compound, case, functional, remark, work function Φ of the adsorbate/substrate system [eV]
bare Ir(111), "intact adsorbed NF3, coverage 0.98 per nm²", r2SCAN on r2SCAN+rVV10 geometries, "at best metastable, as a reacted form is lower", 5.31
bare Ru(0001) surface, "reacted SiH(NMe2)3 (split into C6H18N3Si (on Ru) and H (on Ru)), surface coverage 0.99 nm⁻²", r2SCAN on r2SCAN+rVV10 geometries, other products may be lower, 3.45